First-principles data

| compound | space group | system | method | remark | result |
|---|---|---|---|---|---|
| CH2C(CH2)NC(CH3)NC(CH2)CH2(ads) → CH2C(CH)NC(CH3)NC(CH2)CH2(ads) + H(ads) on Ni-terminated δ-Ni2Si(100) (axes b < a < c) | - | - | RPBE//rev-vdW-DF2 | not checked against measurements | reaction energy at infinite separation of the adsorbed species 0.64 eV |
| CH3OH* → CH2OH* + H* on ethylbenzene-precovered Mo(110) (1.7 molecules/nm²) | - | 1.75 nm² cell, PhEt: ethylbenzene | RPBE//rev-vdW-DF2 | the search may have missed a lower arrangement of the layer; any barrier to entering the layer is left out | transition-state level on the energy profile, with the gas-phase reactant as zero 1.02 eV |
| cubic diamond (C) | - | substitutional Na, charge q = 0, 2S = 3 | PBEsol (partly with r²SCAN force constants) + T-matrix | not checked against measurements; leaves out scattering by the defect's spin or reorientation; from a small supercell, whose images affect the defect strongly; rough, as a distortion around the defect is nearly unstable | phonon frequency at the scattering resonance 3.4 THz |
| polar Pca2₁ phase of Hf0.5Zr0.5O2 with 6.25 cat.% Ca and compensating vacancies on 3.12% of O sites | - | mechanically free, single Hf15Zr15Ca2O62 SQS, monodomain, long axis as 1, polarization as 3, sign of P taken from the fluorite reference | LDA | not checked against measurements | e33 -1.30 C m⁻²; e31 -0.44 C m⁻²; e32 -1.47 C m⁻²; e15 -0.04 C m⁻²; e24 0.68 C m⁻² |
| A-type La2O3 | - | O interstitial, minimum-energy configuration at every charge state | DD-r²SCAN | not checked against measurements | Ω_rel at q = 0 14.4 Å^3; formation energy sensitivity to equibiaxial tensile strain in the (001) plane for the defect with charge 0, ∂E_form/∂ε -95 meV/%; dE_f/dε for uniaxial stress ∥ [100] (ε > 0 in tension, q = 0, min. over orientations) -52 meV/%; strain sensitivity of the defect formation energy under [100] uniaxial tensile stress, signed maximum over orientations (q = 0) -2 meV/% |
| MoSi2 | - | step along [001] on the (110) surface, C11b structure, unreconstructed, one layer high, from the vicinal (530) surface with terraces 9.0 Å wide | RPBE on rescaled PBEsol geometries | the same calculation in r2SCAN+rVV10 missed its lab check | formation energy per step-edge period 1030 meV; ledge energy per unit length 130.4 meV/Å |
| InGaZnO4 in a low-density amorphous state at 5.24 g/cm³ | - | O atom (bonded to 1 In and 2 Ga; 3.82 Å from the defect) at an O vacancy (charge +2; the missing O was bonded to 2 Ga and 1 Zn; nearest metals Zn at 1.7 Å, Ga at 2.6 Å, Ga at 2.8 Å, Ga at 3.6 Å and Ga at 3.7 Å) | HSE06 on r²SCAN geometries | such values missed their lab check; a learned potential made the glass; includes a lasting rearrangement of the glass | nuclear quadrupole coupling constant C_Q of ¹⁷O 4.61 MHz |
| isolated neutral Ne–Na atom pair | - | lowest-energy electronic solution found | scalar-relativistic r²SCAN | - | energy gap between the two lowest electronic configurations found at 0.1 Å 0.13 eV; energy gap between the two lowest electronic configurations found at 0.125 Å 0.70 eV; energy gap between the two lowest electronic configurations found at 0.25 Å 0.35 eV; energy gap between the two lowest electronic configurations found at 0.4 Å 0.64 eV; energy gap between the two lowest electronic configurations found at 0.45 Å 0.31 eV; energy gap between the two lowest electronic configurations found at 0.6 Å 0.56 eV |
| Ru | #194 | (10-12) coherent twin boundary | PBEsol on r²SCAN geometries | not checked against measurements | fault energy per unit area 1028 mJ/m² |
| SiO2 on 4H-SiC(0001) and (000-1) | - | C atom (bonded to 1 C at 1.30 Å and 2 Si at 1.83 Å; bonded to the added C; 6.1 Å into the 4H-SiC from the interface at the C face (000-1) of 4H-SiC) at interstitial C (charge +1; spin moment 1 μB; 5.3 Å into the 4H-SiC from the interface at the C face (000-1) of 4H-SiC) in a stack | PBEsol ΔSCF on HSE06 geometries | atoms' shifts narrowly missed their lab check; one small model of the interface; the mean of any spin-split line; includes a move of the unpaired electrons, which photoemission may not show | change in the same atom's C 1s binding energy on introducing the defect 0.80 eV |
| isolated neutral Be–Mo atom pair | - | lowest-lying state found, central collision (b = 0), energy in the centre-of-mass frame | scalar-relativistic PBE0 | not checked against measurements | minimum internuclear distance at a collision energy of 1000 eV 0.3528 Å; minimum internuclear distance at a collision energy of 3000 eV 0.2109 Å |
| clean (001) surface of C54-type TiSi2 | - | reaction MoF6 → MoF5* + F* (with further changes of bonds), surface cell area 1.57 nm², p = 10 Pa | transition-state theory on optB88-vdW//r²SCAN+rVV10 | r2SCAN+rVV10 missed its lab check on sticking probabilities; a lower, reacted state exists; an upper limit; no saddle was found; the slab has a lower form | log10 of the reactive sticking coefficient at 250 °C 0.0 |
| monoclinic HfO2 | - | C interstitial, total magnetic moment 0 μB for q = +2 and 1 μB for q = +1 | HSE06 | such barriers missed their lab check, and real ones can be far lower | ΔEb for electron capture, q = +2 (classical, from potential energy curves along the configuration coordinate) 0.21 eV; non-radiative electron-capture barrier by Marcus theory, starting from charge state +2 0.07 eV |
| amorphous In-Ga-Zn-O (In:Ga:Zn = 1:3:2) | - | O atom (neighbours Ga at 1.82 Å (which has 4 O), Ga at 1.83 Å (4 O), Zn at 2.06 Å (4 O); 3.9 Å from the defect) at an O vacancy (charge 0; the missing O was bonded to 1 In, 1 Ga and 1 Zn; nearest metals Zn at 1.7 Å, In at 2.0 Å, Ga at 2.6 Å, Zn at 3.2 Å and Ga at 3.6 Å) | HSE06 ΔSCF on r²SCAN geometries | not checked against measurements; a learned potential made the glass | O 1s binding energy relative to the average for oxygen in the defect-free film -0.03 eV |
| OH- and H-passivated Si(100)-2×1 (one of each per dimer, OH lining one side of the row and H the other) | - | C atom (bonded to 3 H and O; one of 4 alike) of intact adsorbed Hf(OMe)4, adsorbate coverage of 0.85 per nm² | r²SCAN ΔSCF on r²SCAN+rVV10 geometries | not checked against measurements | C 1s core-level shift vs. C bonded to 3 H and O in gaseous hafnium tetramethoxide -1.14 eV; initial-state part of the C 1s shift (relative to C bonded to 3 H and O in gaseous Hf(OMe)4) 0.18 eV; final-state (screening) part of the C 1s shift (relative to C bonded to 3 H and O in gaseous Hf(OMe)4) -1.32 eV |
| pristine RuAl (110) facet | - | O atom (bonded to 2 Al and 2 Ru of the surface) of reacted NO (split into N (on Al and Ru) and O (on Al and Ru)), adsorbate coverage of 1.00 per nm² | r²SCAN ΔSCF on r²SCAN+rVV10 geometries | not checked against measurements; other products may be lower | O 1s binding energy shift relative to O bonded to 2 H in gas-phase H2O, with the work function of the adsorbate-free surface added -5.60 eV; initial-state O 1s CLS vs O bonded to 2 H in H2O(g), after adding Φ of the adsorbate-free surface 0.24 eV; relaxation contribution to the O 1s chemical shift relative to O bonded to 2 H in the free H2O molecule, after addition of the adsorbate-free substrate's work function -5.84 eV |
| isolated neutral Fe–Nb atom pair | - | lowest-energy electronic solution found | scalar-relativistic r²SCAN | - | highest occupied orbital eigenvalue εH at 1.2 Å -3.29 eV; highest occupied orbital eigenvalue εH at 1.3 Å -3.08 eV; highest occupied orbital eigenvalue εH at 1.4 Å -2.58 eV; highest occupied orbital eigenvalue εH at 1.5 Å -2.76 eV; highest occupied orbital eigenvalue εH at 1.6 Å -2.88 eV; highest occupied orbital eigenvalue εH at 1.8 Å -2.90 eV |
| Al3Sc | Pm-3m | W migration by the vacancy mechanism, on Al's site, paired with a vacancy of Al | r2SCAN | - | net atomic charge of W from Bader analysis, lowest-energy state -2.06 e; local magnetic moment on W in the most stable configuration 0.0 μ_B; ΔV_rel (ground state) 1.2 Å^3; shortest W-Al distance in the lowest-energy state 2.77 Å; shortest W-Sc distance in the lowest-energy state 2.88 Å |
| amorphous Al2SiO5 network | - | reaction Al-O + H2O → Al-OH + H-O of one molecule with one Al-O bond, one site selected for a low-lying transition state and product, d(Al–O) = 1.7 Å, ∠Al–O–Al = 126°, attacked Al with 4 O neighbors, leaving O with 2 Al | r²SCAN+rVV10 | this method missed its lab check on reaction energies; a learned potential made the glass; other bonds change too; the search is unsure in glasses with a metal; the attacked bond doesn't fully break | ΔrG at 25 °C and gas partial pressures of 1 bar each -1.28 eV; ΔrG at 400 °C and gas partial pressures of 1 bar each -0.64 eV; ΔrG at 900 °C and gas partial pressures of 1 bar each 0.18 eV |
| gaseous GaH(OMe) | - | name: hydrido(methoxo)gallium | ωB97X-D3(BJ) | - | Ga(center)–H(ligand) distance 1.595 Å; distance between the gallium and oxygen atoms 1.790 Å; θ_H-Ga-O 113 ° |
| aluminum nitride AlN | - | O substitutional on N, charge +1, defect conc. 1E20 cm-3, w/o free-carrier scattering | r²SCAN + T-matrix and Boltzmann transport | this method missed its lab check on dopants that give free carriers | avg. phonon-defect scattering rate (ΔM only, f = 2 THz) 0.00060 ns⁻¹; avg. phonon-defect scattering rate (ΔM only, f = 3 THz) 0.0031 ns⁻¹; avg. phonon-defect scattering rate (ΔM only, f = 4 THz) 0.0098 ns⁻¹; avg. phonon-defect scattering rate (ΔM only, f = 6 THz) 0.057 ns⁻¹; avg. phonon-defect scattering rate (ΔM only, f = 8 THz) 0.28 ns⁻¹; avg. phonon-defect scattering rate (ΔM only, f = 12 THz) 0.17 ns⁻¹ |
| amorphous In-Ga-Zn oxide (In:Ga:Zn = 2:2:1) | - | O atom (bonded to 3 Ga; 3.39 Å from the defect) at interstitial H (charge -1; as a hydroxyl; nearest metals Ga at 2.4 Å, In at 2.6 Å, In at 2.7 Å, In at 3.2 Å and In at 3.2 Å) | r2SCAN | such values missed their lab check; a learned potential made the glass; metals trap two of the electrons, and in HSE06 such forms are almost never as stable as charge +1; includes a lasting rearrangement of the glass | nuclear quadrupole coupling constant C_Q of ¹⁷O 5.84 MHz; electric-field-gradient (EFG) asymmetry η 0.32 |
| (Al, H) co-doped anatase TiO2 (1 Al_Ti + 1 H_i in 8 f.u.) | - | most stable of the configurations tested, unstressed | HSE06 on r²SCAN+rVV10 geometries | the same calculation in r2SCAN+rVV10 missed its lab check; these methods wrongly put other TiO2 phases below rutile | energy with the rutile phase taken as zero -58.6 meV per formula unit |
| 4H-SiC | P63mc | C on Si's site next to a vacancy of Si, 4H polytype, charge -1, spin 3/2, on the hexagonal site of Si and the quasi-cubic site of Si, about Cs symmetry | DD-PBE0 on HSE06 geometries | such values missed their lab check; not corrected for spin contamination; values under 150 MHz may be the supercell's; D's sign means little | electron spin dipole-dipole part of the fine-structure parameter D 345 MHz; magnitude of the transverse zero-field splitting from dipolar spin-spin coupling alone 111 MHz |
| m-Hf0.5Zr0.5O2 (001) slab in vacuum (P21/c, 4 cation layers) | - | Hf/Zr alternating plane by plane, lateral cell relaxed, areas of the unrelaxed cut, unpassivated | r²SCAN+rVV10 | this method missed its lab check; the film left that phase as it relaxed, and what it became depends on the search | percentage change from bulk in the separation of cation layers 1 and 2 (labelled from the surface inwards, mean of upper and lower faces) -6.7 %; percentage change from bulk in the separation of cation layers 2 and 3 (labelled from the surface inwards, mean of upper and lower faces) 10.6 % |
| adsorbate-free Cu(111) | - | O atom (bonded to C, and to Cu of the surface) of intact adsorbed acetone, adsorbate coverage of 1.14 per nm² | r²SCAN ΔSCF on r²SCAN+rVV10 geometries | - | O 1s XPS peak position on a Fermi-referenced binding-energy scale calibrated with one measured line 531.86 eV |
| gaseous InMe(NMe2)⁻ | - | singlet, anion of: (dimethylamido)(methyl)indium | ωB97X-D3(BJ) | - | In(center)–C(ligand) distance 2.287 Å; distance between the indium and nitrogen atoms 2.161 Å; θ_C-In-N 95 ° |
| amorphous In-Ga-Zn-O (In:Ga:Zn = 2:1:2) | - | O atom (bonded to 1 In, 1 Ga and 2 Zn; to 1 Ga and 2 Zn without the defect; 2.80 Å from the defect) at interstitial H (charge -1; as a hydroxyl; nearest metals Zn at 2.4 Å, In at 2.5 Å, Zn at 2.7 Å, Zn at 2.7 Å and In at 2.9 Å) | HSE06 on r²SCAN geometries | such values missed their lab check; a learned potential made the glass; metals trap two of the electrons, and in HSE06 such forms are almost never as stable as charge +1; includes a lasting rearrangement of the glass; the sign means little, as η is near 1 | nuclear quadrupole coupling constant C_Q of ¹⁷O -2.94 MHz |
| pristine α-Al2O3(0001) | - | band of the rock of CH3 bonded to Si (mixed with the antisymmetric Si-C stretch of CH3 bonded to Si; the 3rd highest in wavenumber of 3 such; 2 modes per cell) at the reacting site after the step SiMe3(NMe2) → SiMe3* + NMe2*, cell area 1.4 nm² | r²SCAN+rVV10 | the product may have lower forms | relative weight of the specified vibration in the band 71 % |
| t-Hf0.5Zr0.5O2 (space group P42/nmc) co-doped with 6.25% Al and 3.12% Si on cation sites plus 1.56% compensating V_O per O site | - | zero stress, one Zr15Hf14Al2SiO63 special quasirandom structure (SQS) | PBEsol | not checked against measurements; the tetragonal cell is distorted, and is tetragonal only on average | minimum pseudocubic lattice parameter 5.035 Å; bpc (apc ≤ bpc ≤ cpc) 5.058 Å; largest pseudocubic lattice parameter 5.185 Å |
| sinoite (N2OSi2) | - | vacancy–H defect pair (V_Si–H_i), charge -3, atom: O with 1 H at 1.00 Å and 1 Si at 1.59 Å, 1.0 Å from the defect | r²SCAN ΔSCF | such values missed their lab check | O 1s XPS chemical shift relative to the defect-free host -2.53 eV; O 1s BE shift due to initial-state effects, relative to the perfect lattice -2.64 eV; final-state contribution to the O 1s core-level shift relative to the perfect crystal 0.11 eV |
| ionizing collision of an electron with a free ZrCl3(NC4H8) molecule producing ZrCl2(NC4H8) + Cl⁺ + 2e | - | ligand: pyrrolidino | B2GP-PLYP-D3(BJ)//ωB97X-D3(BJ) | not checked against measurements | 0 K thermochemical limit for the reaction 17.97 eV |